Calculated properties

r2SCAN+rVV10 run on 2H-tin disulfide in #164, freestanding sheet, thickness of 4 layers finished: valence band maximum below the vacuum level = 7.05 eV; vs expt.: SnS2 (P-3m1): ionisation energy 6.44 eV (single crystal, 300 K, slight surface contamination, possible band bending, XPS)
LDA run on ordered Sn₀.₅Ge₀.₅S in #11, freestanding sheet, thickness of 2 layers finished: valence band maximum below the vacuum level = 5.03 eV
HSE06@PBE run on cerussite (PbCO3) in Pnma, (001) surface, 12.8 Å film finished: valence band maximum below the vacuum level = 7.32 eV
PBE run on In2AsSb in Pmn21, (100) surface, 4.5 Å film finished: valence band maximum below the vacuum level = 4.96 eV